HSE run on cubic diamond (C), substitutional platinum impurity, in its lowest form at each charge finished: ΔEf (q = +1, EF = E_VBM) at a hydrostatic volume change ΔV/V0 = -1.5% = 609 meV, ΔEf (q = +1, EF = E_VBM) at a hydrostatic volume change ΔV/V0 = +1.5% = -592 meV, ΔEf at -2% biaxial strain in the (001) plane, lowest-energy defect orientation, q = +1, EF = E_VBM = 1505 meV, ΔEf at +2% biaxial strain in the (001) plane, lowest-energy defect orientation, q = +1, EF = E_VBM = -1231 meV, strain-induced shift in formation energy for the lowest-energy defect orientation, uniaxial stress along [110], -1% strain, q = +1, EF = E_VBM = 358 meV, strain-induced shift in formation energy for the lowest-energy defect orientation, uniaxial stress along [110], +1% strain, q = +1, EF = E_VBM = -376 meV
PBE0-D3(BJ)//ωB97X-D3(BJ) run on ligand-exchange intermediate for Ta(CH3)Cl4(g) + Al(CH3)3(g) → Ta(CH3)2Cl3(g) + Al(CH3)2Cl(g), singlet, with both the old and the new bonds (remark: not checked against measurements) finished: 298 K enthalpy referenced to the isolated reactants = -58.3 kJ/mol
rev-vdW-DF2 run on β-phase Si3N4 (0001) surface with areal densities of 6.0 NH2/nm² and 6.0 NH/nm², band of the N-H stretch of hydrogen-bonded NH2 bonded to Hf and Si (one mode per cell) at the reacting site before the step N-HfCl(NH2)2* + NH3 → N-Hf(NH2)3* + HCl (earlier: HfCl4 binds at N-H and loses Cl as HCl, then NH3 replaces the grafted group's Cl with NH2, releasing HCl (twice)), 1.5 nm² cell finished: bond length averaged over the stretching bonds = 1.048 angstrom
HSE run on an In vacancy near the interface of Al2O3 on As-terminated In0.5Ga0.5As(001), 8.4 Å into the In0.5Ga0.5As from interface 2, the lower As-terminated (001) face of In0.5Ga0.5As against Al2O3, at a site bonded to 4 As (remark: one site in one model; one charge is only metastable; the defect moves or rebonds away from this site; not converged with the cell's size; this method missed its lab check) finished: thermodynamic charge transition level ε(+2/+1) referenced to the In0.5Ga0.5As valence band maximum = -0.17 eV, (+2/+1) charge transition level below the CBM of In0.5Ga0.5As = 0.69 eV, +2/+1 trap level above the valence band edge of amorphous Al2O3 = 3.42 eV, (+2/+1) charge transition level below the CBM of amorphous Al2O3 = 2.02 eV, thermodynamic charge transition level ε(+1/0) referenced to the In0.5Ga0.5As valence band maximum = 0.74 eV, (+1/0) charge transition level below the CBM of In0.5Ga0.5As = -0.22 eV
PBEsol on r2SCAN+rVV10 geometries run on Er-doped anatase TiO2 with 1 Er on the Ti sublattice and 1 H at interstitial sites per 16 f.u., lowest arrangement found, stress-free, space group Pm, the ideal anatase cell's axes a ≤ b (remark: this method missed its lab check) finished: electronic contribution to the permittivity along a = 6.39, high-frequency dielectric constant along b = 6.53, clamped-ion dielectric constant in the c direction = 5.96
a collision-limit estimate on PBE0-D3(BJ) run on gas-phase reaction InMe2(SiH3) → InMe(SiH3) + Me (remark: not checked against measurements) finished: upper-bound log10 k(p→∞) at 200 °C, with k in s⁻¹ = -9.9, upper-bound log10 k(p→∞) at 300 °C, with k in s⁻¹ = -5.0, upper-bound log10 k(p→∞) at 400 °C, with k in s⁻¹ = -1.6
HSE06+D3(BJ) run on vacant O site near the amorphous Al2O3/monolayer WSe2 interface, 3.8 Å into the amorphous Al2O3 from interface 2, at a site bonded to 3 Al (remark: one site in one model) finished: net spin moment, q = +1 = 1 μ_B, shortest Al···Al separation across the vacancy, charge state +1 = 3.33 angstrom, maximum on-site spin moment from Hirshfeld partitioning, on Al, charge state +1 = 0.39 μ_B
DD-r2SCAN + one-dimensional multiphonon theory with HSE06 coupling run on 4H-SiC, substitutional boron impurity at the silicon site complexed with a substitutional magnesium impurity at the silicon site, on the quasi-cubic site of Si and the quasi-cubic site of Si, net spin 2 μB at charge -1 and 1 μB at charge -2 (remark: the spin is unsure; from an extrapolated curve; other routes probably dominate; such values missed their lab check badly, and real capture can be far faster) finished: hole capture cross section by direct multiphonon emission at room temperature for the defect in charge state -2 = 3e-16 cm²
r2SCAN+rVV10 run on isolated Al adatom on Al(111) with 0.25 ML of Au substituted into the surface layer (remark: the added element's arrangement is assumed) finished: nearest-neighbor Au distance at the lowest-energy site = 2.52 angstrom, perpendicular height over the clean surface's highest atom, in the most favorable site = 1.77 angstrom, adatom spin moment magnitude (Hirshfeld) at the preferred adsorption site = 0.00 μ_B
r2SCAN+rVV10//rev-vdW-DF2 run on CH3CH(CH3)OH(ads) → CH3CH(CH2)OH(ads) + H(ads) on Ir(111) at a CH2CHCH2 precoverage of 2.9 nm⁻², 1.03 nm² cell (remark: the same calculation in rev-vdW-DF2 missed its lab check on clean surfaces' barriers; the layer rearranges into a higher form than its reference, and a lower one may exist; any barrier to entering the layer is left out) finished: transition-state level on the energy profile, with the gas-phase reactant as zero = 0.07 eV
r²SCAN run on amorphous In-Ga-Zn oxide (In:Ga:Zn = 5:1:6), O atom (neighbours Zn at 2.03 Å (which has 4 O), In at 2.14 Å (3 O), In at 2.17 Å (5 O), In at 2.21 Å (6 O); 3.26 Å from the defect) at an O vacancy with one H 2.7 Å away (charge 0; as H on metal; the missing O was bonded to 2 In and 2 Zn; the metals nearest to the vacant site are In at 2.0 Å, Zn at 2.0 Å, In at 2.2 Å, Zn at 2.7 Å and Ga at 3.6 Å) (remark: a learned potential made the glass; this form is never the stable one in HSE06) finished: s-orbital spin population in the atom's PAW sphere = 0.005 electrons, np↑ − np↓ within the atomic PAW sphere = 0.044 electrons
r2SCAN on HSE06 geometries run on zircon-type HfSiO4, substitutional aluminum impurity at the silicon site complexed with an interstitial hydrogen atom, charge -1, spin 1/2, about C1 symmetry, nucleus: O with 1 Si at 1.64 Å and 2 Hf at 2.10 to 2.32 Å, 1.92 Å from the atom with the most spin (remark: this charge is never the stable one) finished: e²qQ/h for ¹⁷O = -2.56 MHz, Voronoi spin population of the atom = 0.119 electrons